At the HSE06 hybrid DFT level, rhombohedral LuScB2O6 (space group R-3, No. 148) shows a calculated smallest direct band-gap energy Eg,dir of 6.59 eV and a calculated band gap with SOC of 6.54 eV.
According to r2SCAN meta-GGA, tetragonal AuVSc2N (space group P4/mmm, No. 123) has a 2p-projected electron count per N site in the occupied bands of 4.2 and an EF-referenced center of mass of the occupied N 2p partial DOS of -5.04 eV.
According to r2SCAN meta-GGA, Zn5Ge (space group Cmmm) has a cell volume per atom of 15.2 Å³/atom.
At the HSE06 hybrid DFT level, rhombohedral PaOSBr (space group R3m, No. 160) shows a calculated VBM–CBM gap of 2.60 eV.
At the r2SCAN+rVV10 level, monoclinic NiN2S2 (space group C2/m, No. 12) shows an electron effective mass m* (in-plane) of 0.64 m_0, an electron effective mass for density of states calculations of 6.3 m_0, an electron effective density of states (Nc) at room temperature of 4e+20 cm⁻³, a ΔE to next CB of 0.43 eV, a mh* of 1.1 m_0 and an in-plane hole mass of 0.76 m_0.
According to r2SCAN meta-GGA, Zn2AlAsO6 (space group C2/c) has an electron effective mass me* at 6° from the (001) normal of 0.34 m_0 and an electron mass transverse to that direction of 0.32 m_0.
According to r2SCAN meta-GGA, orthorhombic SnAuAg14 (space group Amm2, No. 38) has a maximum ρλ over the transport axes of 14.1 ×10⁻¹⁶ Ω m².
At the r2SCAN meta-GGA level, tetragonal Ga2Mg2Ba (space group I4/mmm, No. 139) shows an optical dielectric constant (real part, 633 nm) of -5.1 and an imaginary relative permittivity (2nk) at 633 nm of 18.
At the r2SCAN meta-GGA level, monoclinic ZnNa2AsH (space group P21/m, No. 11) shows a splitting of the top two valence bands of 0.25 eV.
At the r2SCAN meta-GGA level, Y2Ni3PtIn2 (space group P3m1) shows a calculated VBM–CBM gap of 0.00 eV.
At the r2SCAN meta-GGA level, orthorhombic Al4NiLa3 (space group Pmmn, No. 59) shows an interband ε2 at 0.5 eV of 57, an interband ε2 at 0.75 eV of 48, an interband ε2 at 1 eV of 33, an interband ε2 at 1.25 eV of 29, an interband ε2 at 1.5 eV of 28 and an interband ε2 at 2 eV of 23.
According to r2SCAN meta-GGA, La2Pd4Sn3Sb (space group P-4m2) has an average Bader volume of La of 23.7 Å^3, an average Bader volume of Pd of 22.3 Å^3, an average Bader volume of Sn of 22.6 Å^3 and an average Bader volume of Sb of 24.5 Å^3.
According to r2SCAN meta-GGA, Zr2Mn3Ni (space group R-3m) has an avg. spin mag. moment per Mn (own + induced) of 2.46 μ_B.
According to r2SCAN+rVV10, YMgInSe3 (space group Cmcm) has a calculated smallest direct band-gap energy Eg,dir of 2.00 eV.
At the r2SCAN meta-GGA level, hexagonal AlAuHf (space group P-6m2, No. 187) shows a calculated band gap with SOC of 0.00 eV.
At the r2SCAN meta-GGA level, tetragonal Ga2Nb2Hf (space group P4/mbm, No. 127) (remark: metallic, and in good metals electrons carry most of the heat) shows a bulk modulus divided by modulus of rigidity of 1.50, a longitudinal elastic wave velocity (vl) of 5.62 km/s, a vt of 3.33 km/s, an average speed of sound of 3.69 km/s, a Debye characteristic temperature of 424 K and a lower limit of lattice thermal conductivity of 1.0 W m⁻¹ K⁻¹.